First-principles data

Formula  Case  Theory  Remark  Result
β-Si3N4(0001) functionalized with NH2 at 6.0/nm² and NH at 6.0/nm²  band of the twist of NH2 bonded to two Si (mixed with the Mo-N stretch of N bonded to Mo and Si; the higher in wavenumber of 2 such; one mode per cell) at the reacting site after the step N-H* + MoF6 → N-MoF5* + HF, slab model with a cell area of 1.5 nm²  rev-vdW-DF2  not checked against measurements; the product may have lower forms  IR band intensity per simulation cell (electric field along the surface normal) 16 km/mol
(001)-oriented silicon (2×1 surface, bare apart from the active site)  band of the Ge-H stretch of GeH bonded to Ge and two Si (one mode per cell) at the reacting site before the step Cl* + H* → HCl(g) (at the two atoms of one dimer (Ge-Cl and Ge-H)), slab model with a cell area of 2.4 nm²  rev-vdW-DF2  not checked against measurements  IR band intensity per simulation cell (electric field along the surface normal) 17 km/mol
amorphous SiO2 with 4.1 OH/nm²  band of the torsion of OH bonded to Si (the higher in wavenumber of 2 such; one mode per cell) at the reacting site after the step O-H* + HfCl4 → O-HfCl3* + HCl, slab model with a cell area of 1.5 nm²  DFT-PBEsol  not checked against measurements; one small patch, and a learned potential made the glass; the product may have lower forms; less sure, as it couples to atoms that were held  IR band intensity per simulation cell (electric field along the surface normal) 5.1 km/mol
hydroxyl-terminated α-Al2O3(0001) (15.3 μ-OH/nm²)  band of the O-H stretch of OH bonded to two Al (the higher in wavenumber of 2 such; 3 modes per cell) at the reacting site after the step O-H* + O-HfCl3* → (O)2HfCl2* + HCl (earlier: HfCl4 binds at O-H and loses Cl as HCl), slab model with a cell area of 1.4 nm²  rev-vdW-DF2  not checked against measurements; the product may have lower forms  IR band intensity per simulation cell (electric field along the surface normal) 37 km/mol
H-terminated Ge(100)-(2×1) (one H per dimer atom)  band of the antisymmetric C-H stretch of CH3 bonded to N (the lower in wavenumber of 2 such; 9 modes per cell) at the reacting site after the step Ge-H* + Hf(NMe2)4 → Ge-Hf(NMe2)3* + HNMe2, slab model with a cell area of 1.3 nm²  DFT-PBEsol  not checked against measurements; the product may have lower forms; rough, from few k-points  in-plane IR intensity per cell (x + y) 430 km/mol
hydroxylated monoclinic HfO2(-111), with 2.3 terminal OH and 2.3 bridging OH per nm²  band of the Hf-O stretch of O bonded to Hf and Si (mixed with the skeletal bend at Si bonded to three C and O; one mode per cell) at the reacting site after the step O-H* + SiMe3Cl → O-SiMe3* + HCl, 1.3 nm² cell  DFT-PBEsol  not checked against measurements; the product may have lower forms; less sure, as it couples to atoms that were held  IR band intensity per simulation cell (electric field along the surface normal) 8.3 km/mol
AlN(10-10) surface with each top-layer Al capped by one NH2 and each top-layer N by one H  band of the Al-N stretch of NH2 bonded to Al (mixed with the motion of the slab's own bonds; the lower in wavenumber of 2 such; 2 modes per cell) at the reacting site before the step N-H* + Hf(NMe2)4 → N-Hf(NMe2)3* + HNMe2, slab model with a cell area of 0.9 nm²  DFT-PBEsol  not checked against measurements  IR band intensity per simulation cell (electric field along the surface normal) 0.5 km/mol